Computed values

We ran rev-vdW-DF2 on the reaction Rh(MeCp)(chd)(g) + 3 N2H4(g) → Rh(s) + C6H6(g) + 6 HCN(g) + 15/2 H2(g) (chd: 1,3-cyclohexadiene) (remark: this method missed its lab check, putting depositions too far uphill) and found that its electronic reaction energy is 6.86 eV, its reaction free energy with each gas at 1 bar (200 °C) is -2.20 eV, its reaction free energy with each gas at 1 bar (300 °C) is -3.66 eV and its reaction free energy with each gas at 1 bar (400 °C) is -5.15 eV.

We ran harmonic transition-state theory on rev-vdW-DF2 on the reaction TiBr4* → TiBr3* + Br* on Al-terminated γ-TiAl(110) precovered with 6.6 C2H5 per nm² (1.37 nm² cell) (remark: this method missed its lab check on clean surfaces' barriers; the surface itself rearranges; the program warned about an electronic state; the barrier may be too high, as the path starts above the reactants' lowest state; the layer rearranges into a higher form than its reference, and a lower one may exist; may include a further rebuilding of the surface; may be too fast, as any rise to the separated fragments isn't counted) and found that its log10 of the forward rate constant in s⁻¹ (200 °C) is -9.5, its log10 of the forward rate constant in s⁻¹ (300 °C) is -5.7 and its log10 of the forward rate constant in s⁻¹ (400 °C) is -3.0.

When the adsorbed product of the step O-H* + Zr(NEtMe)4 → O-Zr(NEtMe)3* + HNEtMe on hydroxylated monoclinic ZrO2(001), with 7.5 bridging OH per nm² (coverage 0.93 per nm²) is calculated with r2SCAN on r2SCAN+rVV10 geometries (remark: the product may have lower forms), the shift of the vacuum level by the adsorbate (relative to the adsorbate-free surface) is -0.54 eV.

We ran r2SCAN+rVV10 on the reaction Zr-O-H* + Ti(OMe)4 → Zr-O-Ti(OMe)3* + MeOH (next cycle's ligand exchange; following O-H* + ZrCl4 → O-ZrCl3* + HCl and then O-ZrCl3* + H2O → O-ZrCl2(OH)* + HCl and then O-ZrCl2(OH)* + H2O → O-ZrCl(OH)2* + HCl and then O-ZrCl(OH)2* + H2O → O-Zr(OH)3* + HCl; the grafted Zr is bonded to one O and one OH of the surface) on α-cristobalite SiO2(101) with a single-silanol surface concentration of 4.9 × 10¹⁴ cm⁻² (1.63 nm² cell) and found that its zero-point correction to the activation barrier (from the adsorbed state) is -0.12 eV, its zero-point correction to the transition-state energy (relative to the separated reactants) is -0.06 eV, its zero-point correction to the adsorption energy before reaction is 0.06 eV and its zero-point correction to the reaction energy (from the separated reactants to the separated products) is 0.00 eV.

We ran HSE06 on a Ge substitutional on Zn in sphalerite (ZnS) (net spin 1 μB at charge +1 and 0 μB at charge 0) (remark: from an extrapolated curve; such barriers missed their lab check, and real ones can be far lower) and found that its classical capture barrier from the configuration-coordinate curves (electron capture at charge +1) is 0.41 eV.

When the etch step (*N)(*O)2Si(NH2) + HF(g) + H2O(g) → (*O)2SiF(NH2) + *NH + H2O(g) (HF breaking the Si-N back bond, with H2O as the proton's relay) on amorphous Si2N2O with 1.7 × 10¹⁴ NH2/cm², 3.4 × 10¹⁴ OH/cm² and 3.4 × 10¹⁴ NH/cm² (at the Si that starts bonded to O at 1.63, O at 1.64, N at 1.71 and N at 1.72 Å, whose 1.72 Å bond breaks, 1.18 nm² cell) is calculated with r2SCAN+rVV10 (remark: this method missed its lab check on barriers; a higher saddle may lie on the way; its edge-sharing tetrahedra may be unusually reactive; one patch of a glass that a learned potential made; one site of one small amorphous model; the surface is metastable, as it has a lower form), the activation barrier (from the adsorbed state) is 1.32 eV, the transition-state energy (relative to the separated reactants) is -0.40 eV and the reverse barrier (from an intermediate) is 1.02 eV.

When gaseous SnMe3(GeH3) (name: (germyl)trimethyltin) is calculated with CCSD(T)//ωB97X-D3(BJ) (remark: not checked against measurements; the ion is at best metastable), the adiabatic electron affinity is -0.14 eV and the anion vertical detachment energy is 1.12 eV.

We ran RPBE//rev-vdW-DF2 on the reaction SiH4* → SiH3* + H* on Si-terminated MnP-type RhSi(011) (axes b < a < c) precovered with 4.4 PF3 per nm² (1.58 nm² cell) (remark: not checked against measurements; an adsorbed state may be short-lived; it may split as it lands) and found that its reaction energy (each species adsorbed separately) is 0.28 eV.

When CH3CH2I(ads) → CH3CHI(ads) + H(ads) on Mo(110) at a (CH3)3CN precoverage of 2.9 nm⁻² (1.75 nm² cell) is calculated with RPBE//rev-vdW-DF2 (remark: not checked against measurements), the reaction energy (each species adsorbed separately) is 1.46 eV.

When aniline adsorbed on bare Ru(10-10) (coverage 1.09 per nm², intact) is calculated with r2SCAN+rVV10, the shortest bond from adsorbate C to surface Ru is 2.14 Å, the shortest bond from adsorbate N to surface Ru is 2.15 Å, the largest change in C-C bond length on adsorption is 0.084 Å, the largest change in C-N bond length on adsorption is 0.044 Å and the largest change in C-H bond length on adsorption is 0.031 Å.

When Mg on Hf's site next to Sc on Hf's site in HfO2 (Pca21) (charge 0, spin 1/2, about C1 symmetry, nucleus: Mg with 7 O at 1.98 to 2.43 Å, part of the defect, 2.43 Å from the atom with the most spin) is calculated with HSE06 (remark: a lower, rearranged state exists; the electron may be partly the host's own; the isotropic part lacks core polarization), the isotropic ²⁵Mg hyperfine coupling a is 0.93 MHz and the axial ²⁵Mg hyperfine coupling b (A∥ = a + 2b) is -0.24 MHz.

When interstitial Pt in 4H-SiC (P63mc) (4H polytype, charge +1, spin 1/2, about C1 symmetry, nucleus: Si with 3 C at 1.79 to 2.03 Å and 1 Pt at 2.14 Å, 2.95 Å from the atom with the most spin) is calculated with r2SCAN on HSE06 geometries (remark: the isotropic part lacks core polarization), the isotropic ²⁹Si hyperfine coupling a is -46.9 MHz and the axial ²⁹Si hyperfine coupling b (A∥ = a + 2b) is -2.92 MHz.